According to HSE06, a Mg–vacancy defect pair (Mg_Hf–Vac_O) in ferroelectric orthorhombic hafnium(IV) oxide (remark: the host may rearrange around Mg_Hf–v_O(+2)) has a metastable trap level E_t − E_v (2+/+) of 1.55 eV and a metastable trap depth E_c − E_t (2+/+) of 4.53 eV.